| formula | symmetry | case | method | remark | result |
|---|---|---|---|---|---|
| RbLiGa2S4 | I-4 | +3% biaxial strain in the (100) plane, other dimensions held | PBEsol | - | strain-induced change in total energy 8.964 meV/atom; average in-plane stress (tensile positive) 1.934 GPa |
| coesite (O₂Si) | No. 15 | (010) in-plane biaxial strain of -0.5% | non-SCC DFTB (tight binding) | - | strain-induced change in total energy 0.421 meV/atom; average in-plane stress (tensile positive) -1.192 GPa |
| B₂NP | No. 160 | (101̄0) plane strained biaxially by +4.5%, remaining dimensions unchanged | PBEsol | - | strain-induced change in total energy 59.12 meV/atom; average in-plane stress (tensile positive) 21.95 GPa |
| AsNSr₆ | No. 12 | -3% [100] uniaxial strain | CHGNet 0.3.0 (machine-learned potential) | - | strain-induced change in total energy 1.833 meV/atom; longitudinal stress in uniaxial tension (+) or compression (−) -0.482 GPa |
| GeO₃Zn ilmenite | - | (0001) in-plane biaxial strain of +1.2% | rigid-ion Morse (force field) | - | strain-induced change in total energy 4.174 meV/atom; average in-plane stress (tensile positive) 5.614 GPa |
| AuBiCa₂ | No. 225 | (001) in-plane biaxial strain of -2.25% | PET-OMat-S (machine-learned potential) | - | strain-induced change in total energy 8.204 meV/atom; average in-plane stress (tensile positive) -2.126 GPa |
| Al₄Ge₂LaNi | No. 166 | (0001) plane strained biaxially by +2%, remaining dimensions unchanged | MACE-MPA-0 (machine-learned potential) | - | strain-induced change in total energy 8.188 meV/atom; average in-plane stress (tensile positive) 3.170 GPa |
| GeN₄Sc₂Zn | No. 82 | (110) in-plane biaxial strain of +2.4% | PBEsol | - | strain-induced change in total energy 10.52 meV/atom; average in-plane stress (tensile positive) 5.627 GPa |
| Ba₃Nb₂O₉Sr | No. 164 | (0001) plane strained biaxially by +2.4%, remaining dimensions unchanged | r²SCAN | - | strain-induced change in total energy 14.27 meV/atom; average in-plane stress (tensile positive) 5.764 GPa |
| BrF₄I₃Rb₄ | No. 38 | +1% [001] uniaxial strain | PBEsol | - | strain-induced change in total energy 0.438 meV/atom; longitudinal stress in uniaxial tension (+) or compression (−) 0.476 GPa |
| ordered Mg₀.₇₅Zn₀.₂₅O | No. 187 | (0001) in-plane biaxial strain of -0.75% | r²SCAN | - | strain-induced change in total energy 1.167 meV/atom; average in-plane stress (tensile positive) -2.123 GPa |
| B₂O₆SnTi | No. 148 | (112̄0) in-plane biaxial strain of +0.8% | r2SCAN+rVV10 | - | strain-induced change in total energy 1.020 meV/atom; average in-plane stress (tensile positive) 1.838 GPa |
| ordered In₀.₆Ga₀.₄P₀.₄Sb₀.₆ | No. 160 | +1% [0001] uniaxial strain | SOGGA | - | strain-induced change in total energy 0.768 meV/atom; longitudinal stress in uniaxial tension (+) or compression (−) 0.915 GPa |
| ordered Hg₀.₅Zn₀.₅S | No. 33 | (001) in-plane biaxial strain of +1% | PET-MAD-S 1.6 (machine-learned potential) | - | strain-induced change in total energy 1.565 meV/atom; average in-plane stress (tensile positive) 1.099 GPa |
| ordered Rb₀.₅Cs₀.₂₅K₀.₂₅AgS | No. 12 | (100) in-plane biaxial strain of -1% | PBEsol | - | strain-induced change in total energy 2.008 meV/atom; average in-plane stress (tensile positive) -1.246 GPa |
| S₂Se₄SnZr₂ | No. 156 | -2.4% [112̄0] uniaxial strain | LDA | - | strain-induced change in total energy 4.637 meV/atom; longitudinal stress in uniaxial tension (+) or compression (−) -2.615 GPa |
| ordered Ga₀.₂₅Al₀.₇₅P₀.₂₅As₀.₇₅ | No. 8 | (010) in-plane biaxial strain of -1.5% | r²SCAN | - | strain-induced change in total energy 5.332 meV/atom; average in-plane stress (tensile positive) -2.592 GPa |
| Co₂LaLuSi₂ | No. 74 | +2.4% [100] uniaxial strain | PET-OMat-S (machine-learned potential) | doubtful: it relaxed to a cell whose proportions differ from the given one's by over 8% | strain-induced change in total energy 3.853 meV/atom; longitudinal stress in uniaxial tension (+) or compression (−) 2.445 GPa |
| Ba₂FO₃Sc | No. 129 | -1.6% [001] uniaxial strain | r²SCAN | - | strain-induced change in total energy 1.454 meV/atom; longitudinal stress in uniaxial tension (+) or compression (−) -1.776 GPa |
| In4Ga2As3Sb3 | P3m1 | +1% uniaxial strain along [1-100] | PET-OMat-S (machine-learned potential) | - | strain-induced change in total energy 0.520 meV/atom; longitudinal stress in uniaxial tension (+) or compression (−) 0.518 GPa |
| zinc-blende Si₀.₅Ge₀.₅ | No. 216 | (111) in-plane biaxial strain of +3.6% | GFN1-xTB (tight binding) | - | strain-induced change in total energy 26.46 meV/atom; average in-plane stress (tensile positive) 4.701 GPa |
| BaCa₂OSb₂Sr | No. 107 | (001) in-plane biaxial strain of -1.2% | PBEsol | - | strain-induced change in total energy 2.798 meV/atom; average in-plane stress (tensile positive) -1.347 GPa |
| BeS | No. 164 | (0001) in-plane biaxial strain of -2% | SevenNet-0+D3(BJ) (machine-learned potential) | - | strain-induced change in total energy 8.262 meV/atom; average in-plane stress (tensile positive) -4.246 GPa |
| AlIn₂N₅Y₂ | No. 166 | applied [0001]–[112̄0] shear of +1.5% | PBEsol | - | strain-induced change in total energy 0.772 meV/atom; shear stress τ 1.331 GPa |